DFT results

the elementary step MoO2F2* + H* ⟶ MoO2F* + HF* on H-precovered Mo(110) at 10.7 H per nm² (1.12 nm² cell) was studied in rev-vdW-DF2 (remark: this method missed its lab check on clean surfaces' barriers; the barrier may be too high, as the path starts above the reactants' lowest state; only an estimate, as no saddle converged), where its activation barrier with respect to the separately adsorbed reactants equals 1.93 eV.

Within RPBE//rev-vdW-DF2, the reaction Ru(EtCp)(dmpd)* + H* → Ru(EtCp)* + Hdmpd* on Ru(10-11) (Hdmpd: 2,4-dimethyl-1,3-pentadiene, dmpd: 2,4-dimethylpentadienyl) (remark: the path may rise further; only an estimate, as no saddle converged) is found to have an activation barrier with respect to the separately adsorbed reactants of 0.95 eV.

Within optB88-vdW//rev-vdW-DF2, the reaction Ni(iPr-dad)2* + O* → Ni(CH3CH(CH3)NCHCHNC(CH3)CH3)(iPr-dad)* + OH* on Ni(111) (iPr-dad: 1,4-diisopropyl-1,4-diazabutadiene) (remark: the same calculation in rev-vdW-DF2 missed its lab check; a lower minimum lies just before the saddle) is found to have an activation barrier with respect to the separately adsorbed reactants of 0.28 eV.

Within rev-vdW-DF2, c-[CCHCHCHCHCH]* + O* → c-[CCCHCHCHCH]* + OH* on Ir(211) (remark: this method missed its lab check) is found to have an activation barrier with respect to the separately adsorbed reactants of 1.60 eV.

the elementary step Rh(CH2CHCH2)3* + O* ⟶ Rh(CH2CHCH2)2* + CH2CHCH2O* on O-precovered Rh(111) at 5.1 O per nm² (1.57 nm² cell) was studied in r2SCAN+rVV10//rev-vdW-DF2 (remark: the same calculation in rev-vdW-DF2 missed its lab check on clean surfaces' barriers; the barrier may be too high, as the path starts above the reactants' lowest state; the barrier may be too low, as DFT didn't follow the whole path; DFT didn't follow the whole path; the slab's lower magnetic state isn't used), where its activation barrier with respect to the separately adsorbed reactants equals 2.21 eV.

Within optB88-vdW//rev-vdW-DF2, WCl6* + B* → WCl5* + BCl* on W(110) (remark: the same calculation in rev-vdW-DF2 missed its lab check; only an estimate, as no saddle converged; further bonds break past the saddle) is found to have an activation barrier with respect to the separately adsorbed reactants of 0.63 eV.

Within r2SCAN+rVV10//rev-vdW-DF2, the reaction NbBr5* + SiCl3* → NbBr4* + SiBrCl3* on Si-terminated NbSi2(10-12) (remark: the same calculation in rev-vdW-DF2 missed its lab check; further bonds break past the saddle) is found to have an activation barrier with respect to the separately adsorbed reactants of 1.10 eV.

Within optB88-vdW//rev-vdW-DF2, the reaction of adsorbed Al(CH3)3 with adsorbed TiF4 to give adsorbed Al(CH3)3F and adsorbed TiF3 on Al-terminated γ-TiAl(110) (remark: the same calculation in rev-vdW-DF2 missed its lab check; a much lower path may exist; only an estimate, as no saddle converged; further bonds break past the saddle) is found to have an activation barrier with respect to the separately adsorbed reactants of 1.68 eV.